At the r²SCAN+SOC level, the (0001) surface plane of Ge [No. 194] (12.4 Å thick film) shows an electronic density of states near the Fermi level (within about 0.2 eV) of 0.430 states/eV per atom.
At the DFT (r2SCAN) level, neutral Sb_As (site 2 of 2) in Al3AsSb2 [No. 156] (relative to the pure elements, supercell of 48 atoms) (remark: doubtful: it includes the strain energy of another functional's geometry) shows an energy of formation of 0.4 eV.
At the DFT (PBEsol) level, rock-salt CdS shows a ΔE_f of -0.6 eV/atom. Measurements on CdS (P63mc) find a formation enthalpy of -144 kJ/mol (298 K).
At the PET-OMat-S (machine-learned potential) level, the (10-10) surface plane of w-BN (6.6 Å thick film) shows a surface energy γ of -0.6 J/m2.